Computed values

interstitial H near the interface of amorphous Al2O3 on ZnO(11-20), 5.5 Å into the ZnO from interface 1, bonded to 1 O at charge +1, bonded to 3 Zn at charge -1, Fermi level at the VBM of ZnO, against H2 molecules by HSE06 (remark: one site in one model; not checked against measurements) => ΔHf (q = +1) -1.66 eV, ΔHf (q = 0) 2.60 eV, ΔHf (q = -1) 4.65 eV
Pt(cyclo[CCHCHCHCH])(CH3)3* on the Pt(111) surface by optB88-vdW//rev-vdW-DF2 (remark: the same calculation in rev-vdW-DF2 missed its lab check; an adsorbate's ring lies on the surface, and has nearly left its metal; a pose with a barely broken bond is lower; some starts fell apart, so it may be short-lived) => formation energy referenced to solid Pt and gas-phase CH4 and H2 6.94 eV
H atom adsorbed on Rh(211) at a CH3 precoverage of 7.5 nm⁻², 1.07 nm² cell by RPBE//rev-vdW-DF2 (remark: the same calculation in rev-vdW-DF2 missed its lab check on clean surfaces) => formation energy relative to H2(g) -0.16 eV, change in E_ads with respect to the pristine surface (positive = less strongly bound) 0.27 eV
atomic H adsorbed on Al-terminated θ-CuAl2(001) precovered with 10.9 H per nm², 1.83 nm² cell by optB88-vdW//rev-vdW-DF2 (remark: the same calculation in rev-vdW-DF2 missed its lab check on clean surfaces) => formation energy relative to H2(g) 0.04 eV
atomic N adsorbed on Ru(0001) precovered with 5.9 Cl per nm², 1.02 nm² cell by optB88-vdW//rev-vdW-DF2 (remark: the same calculation in rev-vdW-DF2 missed its lab check on clean surfaces) => reaction energy of formation from gaseous NH3 and gaseous H2 0.13 eV, change in E_ads with respect to the pristine surface (positive = less strongly bound) 0.51 eV
Si-terminated HfSi(210) (lattice constants b < c < a) with adsorbed SiH2F by RPBE//rev-vdW-DF2 (remark: the same calculation in rev-vdW-DF2 missed its lab check) => formation energy E_f with respect to gaseous HF, SiH4 and H2 -1.42 eV
one N atom replacing one O atom in amorphous Ga-Zn oxide (Ga:Zn atomic ratio 1:1), at an O site originally bonded to Ga at 1.85 Å, Ga at 1.89 Å, Zn at 1.97 Å, Fermi level at the conduction band minimum, against ½N2 and ½O2 by r2SCAN (remark: a learned potential made the glass; not checked against measurements, and a related check on crystals missed; a single hole may be bound too weakly; one site in one model) => charged-state formation energy (q = 0) 4.55 eV
Al2O3/Al0.25Ga0.75N(0001) with Ga_Al near the interface, 0.9 Å into the amorphous Al2O3 from interface 2, the N face, (000-1), of Al0.25Ga0.75N against Al2O3, at a site bonded to 1 N + 3 O, Fermi level at the VBM of Al0.25Ga0.75N, against α-Ga and fcc Al by r2SCAN (remark: one site in one model; not checked against measurements) => ΔHf (q = +1) 3.51 eV, ΔHf (q = 0) 2.63 eV